Calculated properties

K3TlF4 (Fmm2)
functional: r2SCAN meta-GGA
effective hole mass mh* along the direction of largest mass: 18.72 m_0
energy separation to the next band at the valence band maximum: 2.41 eV
minimum energy separation to the next conduction band for states near the CBM: 0.52 eV
minimum splitting between the top two valence bands near the VBM: 2.31 eV
max(⟨me*⟩, ⟨mh*⟩): 0.95 m_0
mean effective mass ratio max(me*, mh*)/min(me*, mh*): 1.11

KAgTe2 (P4/mbm)
functional: r2SCAN meta-GGA
effective hole mass mh* along the direction of largest mass: 1.62 m_0
density of states effective mass of holes mdh: 3.16 m_0
energy separation to the next band at the valence band maximum: 0.00 eV
minimum splitting between the top two valence bands near the VBM: 0.00 eV
contrast between the preferred directions of electrons and holes: 10.5
max(⟨me*⟩, ⟨mh*⟩): 0.93 m_0

Cd2SnSe4 (I-4)
functional: r2SCAN+rVV10
effective hole mass mh* along the direction of largest mass: 0.78 m_0
energy separation to the next band at the valence band maximum: 0.00 eV
minimum energy separation to the next conduction band for states near the CBM: 1.70 eV
minimum splitting between the top two valence bands near the VBM: 0.00 eV
absolute CBM offset between spin channels: 0.00 eV
absolute VBM offset between spin channels: 0.00 eV

LiMnBi (P4/nmm)
functional: r2SCAN+rVV10
effective hole mass mh* along the direction of largest mass: 1.01 m_0
energy separation to the next band at the valence band maximum: 0.00 eV
minimum energy separation to the next conduction band for states near the CBM: 0.00 eV
minimum splitting between the top two valence bands near the VBM: 0.00 eV

Cu2MgTe2 (P-3m1)
functional: DFT (PBE)
effective hole mass mh* along the direction of largest mass: 1.47 m_0
density of states effective mass of holes mdh: 3.26 m_0
energy separation to the next band at the valence band maximum: 0.25 eV
minimum splitting between the top two valence bands near the VBM: 0.00 eV
Nv*K* (electrons): 6.8

AlGeTe (R-3m)
functional: r2SCAN+D4
effective hole mass mh* along the direction of largest mass: 1.16 m_0
density of states effective mass of holes mdh: 0.60 m_0
energy separation to the next band at the valence band maximum: 0.47 eV
minimum splitting between the top two valence bands near the VBM: 0.37 eV
max(me*, mh*) over all directions: 1.16 m_0

Rb3Au3Sb2 (R-3m)
functional: r2SCAN+rVV10
effective hole mass mh* along the direction of largest mass: 0.79 m_0
energy separation to the next band at the valence band maximum: 0.40 eV
minimum energy separation to the next conduction band for states near the CBM: 0.63 eV
minimum splitting between the top two valence bands near the VBM: 0.13 eV

CaY2O3Te (P42/mnm)
functional: r2SCAN meta-GGA
remark: or more
effective hole mass mh* along the direction of largest mass: 50 m_0

GaGeS (R-3m)
functional: a calculation of effective masses (r2SCAN on HSE06+D3's structure, without spin-orbit coupling)
remark: or more
effective hole mass mh* along the direction of largest mass: 50 m_0

A-type La2O3
functional: r2SCAN meta-GGA
effective hole mass mh* along the direction of largest mass: 4.37 m_0
energy separation to the next band at the valence band maximum: 0.37 eV
minimum energy separation to the next conduction band for states near the CBM: 0.80 eV
minimum splitting between the top two valence bands near the VBM: 0.08 eV

CsGeIBr2 (P31)
functional: r2SCAN+rVV10
effective hole mass mh* along the direction of largest mass: 0.19 m_0
energy separation to the next band at the valence band maximum: 1.74 eV
minimum energy separation to the next conduction band for states near the CBM: 0.18 eV
minimum splitting between the top two valence bands near the VBM: 1.62 eV
absolute CBM offset between spin channels: 0.00 eV
absolute VBM offset between spin channels: 0.00 eV

Tl4Nb2O7 (P-3m1)
functional: r2SCAN meta-GGA
effective hole mass mh* along the direction of largest mass: 0.97 m_0
energy separation to the next band at the valence band maximum: 1.07 eV
minimum energy separation to the next conduction band for states near the CBM: 1.03 eV
minimum splitting between the top two valence bands near the VBM: 0.97 eV
absolute CBM offset between spin channels: 0.00 eV
absolute VBM offset between spin channels: 0.00 eV

Bi2AsS2 (C2/m)
functional: r2SCAN meta-GGA
effective hole mass mh* along the direction of largest mass: 0.50 m_0
energy separation to the next band at the valence band maximum: 0.34 eV
minimum energy separation to the next conduction band for states near the CBM: 0.07 eV
minimum splitting between the top two valence bands near the VBM: 0.25 eV
avg. in-plane mh* from r2SCAN: 0.44 m_0

RbICl2 (P21/c)
functional: r2SCAN+rVV10
effective hole mass mh* along the direction of largest mass: 4.30 m_0
energy separation to the next band at the valence band maximum: 0.27 eV
minimum energy separation to the next conduction band for states near the CBM: 0.12 eV
minimum splitting between the top two valence bands near the VBM: 0.00 eV
absolute CBM offset between spin channels: 0.00 eV
absolute VBM offset between spin channels: 0.00 eV

BaYAgSe3 (Cmcm)
functional: r2SCAN+rVV10
effective hole mass mh* along the direction of largest mass: 1.13 m_0
energy separation to the next band at the valence band maximum: 0.08 eV
minimum energy separation to the next conduction band for states near the CBM: 0.31 eV
minimum splitting between the top two valence bands near the VBM: 0.00 eV
absolute CBM offset between spin channels: 0.00 eV
absolute VBM offset between spin channels: 0.00 eV

Sr3SnS4 (Fmm2)
functional: r2SCAN meta-GGA
effective hole mass mh* along the direction of largest mass: 3.47 m_0
energy separation to the next band at the valence band maximum: 2.15 eV
minimum energy separation to the next conduction band for states near the CBM: 0.01 eV
minimum splitting between the top two valence bands near the VBM: 1.97 eV
max(me*, mh*) over all directions: 3.71 m_0

NaLiBa2Bi2 (P-6m2)
functional: r2SCAN+rVV10
effective hole mass mh* along the direction of largest mass: 0.51 m_0
energy separation to the next band at the valence band maximum: 0.31 eV
minimum energy separation to the next conduction band for states near the CBM: 0.88 eV
minimum splitting between the top two valence bands near the VBM: 0.22 eV
max(⟨me*⟩, ⟨mh*⟩): 0.34 m_0
contrast between the preferred directions of electrons and holes: 11.9

BaSnN2 (R-3m)
functional: r2SCAN meta-GGA
effective hole mass mh* along the direction of largest mass: 1.09 m_0
energy separation to the next band at the valence band maximum: 0.25 eV
minimum direct CB1–CB2 splitting near the CBM: 1.88 eV
minimum splitting between the top two valence bands near the VBM: 0.13 eV
absolute CBM offset between spin channels: 0.00 eV
absolute VBM offset between spin channels: 0.00 eV

alpha-SnSe (Pnma)
functional: r2SCAN meta-GGA
effective hole mass mh* along the direction of largest mass: 0.70 m_0
energy separation to the next band at the valence band maximum: 0.41 eV
minimum energy separation to the next conduction band for states near the CBM: 0.59 eV
minimum splitting between the top two valence bands near the VBM: 0.04 eV
avg. in-plane mh* from r2SCAN: 0.22 m_0
experimental value: hole mass 0.15 m_e (orthorhombic, density-of-states)

LuCr2Ga (Fm-3m)
functional: r2SCAN+rVV10
effective hole mass mh* along the direction of largest mass: 0.70 m_0
energy separation to the next band at the valence band maximum: 0.00 eV
minimum energy separation to the next conduction band for states near the CBM: 0.35 eV
minimum splitting between the top two valence bands near the VBM: 0.00 eV

SrMg5SbAs3 (P3m1)
functional: r2SCAN+rVV10
remark: or more
effective hole mass mh* along the direction of largest mass: 50 m_0

InSBr (Pmmn)
functional: r2SCAN meta-GGA
effective hole mass mh* along the direction of largest mass: 34.53 m_0
energy separation to the next band at the valence band maximum: 0.35 eV
minimum energy separation to the next conduction band for states near the CBM: 0.00 eV
minimum splitting between the top two valence bands near the VBM: 0.28 eV
avg. in-plane mh* from r2SCAN: 0.70 m_0

Li6Ca2MgO6 (R-3)
functional: r2SCAN meta-GGA
effective hole mass mh* along the direction of largest mass: 3.33 m_0
energy separation to the next band at the valence band maximum: 0.00 eV
minimum energy separation to the next conduction band for states near the CBM: 1.73 eV
minimum splitting between the top two valence bands near the VBM: 0.00 eV

Pb2La2O7 (Fd-3m)
functional: r2SCAN meta-GGA
effective hole mass mh* along the direction of largest mass: 2.12 m_0
energy separation to the next band at the valence band maximum: 0.00 eV
minimum energy separation to the next conduction band for states near the CBM: 2.30 eV
minimum splitting between the top two valence bands near the VBM: 0.00 eV
absolute CBM offset between spin channels: 0.00 eV
absolute VBM offset between spin channels: 0.00 eV